Simulation summary

r2SCAN meta-GGA run on Fe3Mn5Si16 [P4/mmm, no. 123] (remark: the magnetic order is undecided) finished: largest atomic moment = 1.31 μB, magnetisation = 0.09 T, size of the spin polarisation at Fermi level = 28 %, lead of parallel spins over the best other order = -7 meV per magnetic atom
HSE06 with spin-orbit coupling where it matters, averaged at 300 K, over all directions run on Al2N4SnZn [I-4, no. 82] finished: mean hole mass in HSE06 = 1.25 mₑ
r2SCAN meta-GGA run on Be5Cu5Pt2 [P4/nmm, no. 129] finished: ratio of the second-greatest to the greatest of the three principal plasma energies = 1, share of sunlight that a flat surface absorbs = 17 %, transmittance of daylight through a film 10 nm thick = 46 %, plasmonic quality −ε1/ε2 at 532 nm = 1.77, reflectance at 532 nm = 75 %, contrast of the reflectance between polarisations at 532 nm = 2 points
r2SCAN meta-GGA run on Mn3Al4Si2C2 [C2/c] finished: formation energy = -0.12 eV per atom
r2SCAN meta-GGA run on GaO6ScTe [P4_2nm, no. 102], (110) surface plane finished: ionization potential = 7.45 eV
r2SCAN meta-GGA run on Co2Mg [Fd-3m, no. 227] finished: formation energy = 0.02 eV per atom
r2SCAN meta-GGA run on KTe2 [Immm, no. 71] finished: contrast of the reflectance between polarisations at 633 nm = 85 points
r2SCAN meta-GGA run on SrCa(O2)2 [C2/m], gap: HSE06, wavelength: 589, thickness: 500 finished: computed Kane energy of the transition across the least direct gap = 0.00 eV
r2SCAN meta-GGA run on B11Si3 [Cm, no. 8] finished: density = 2.45 g/cm³, cohesive energy = 5.87 eV/atom, states at Fermi level = 0.21 per eV per atom
r2SCAN meta-GGA run on O6RbTe2 [C2/m, no. 12], temperature: 300 finished: share of the heat-carrying phonons' scattering that is by four-phonon collisions at 300 K by the Boltzmann equation in r2SCAN = 14.5 %, free path beyond which half of the heat is carried at 300 K by the Boltzmann equation in r2SCAN = 3.4 nm
r²SCAN+rVV10 run on As4Ga2HgSi [I-42m, no. 121] finished: volume = 23.1 Å³ per atom
r²SCAN with independent particles and HSE06's gap, at 589 nm run on MgCd3Si4P8 [Cc], gap: HSE06, wavelength: 589, thickness: 500 finished: refractive index at 589 nm, if that lies below the direct gap = 3.23, birefringence at 589 nm, if that lies below the direct gap = 0.059